calcium cyanamide (#166) was studied in r²SCAN+rVV10, where its net moment equals 0.00 μB/atom.
germanium monosulfide (#1) was studied in r²SCAN+D4, where its net moment equals 0.00 μB/atom.
TiPt2Au (#129) was studied in r2SCAN, where its density equals 16.83 g/cm³, its energy above competing phases equals 36 meV/atom, its cohesive energy equals 5.58 eV/atom and its states at Fermi level equals 0.48 per eV per atom.
Within r2SCAN, Nd2Ni3IrP4 (#115) is found to have a volume of 15.3 Å³/atom.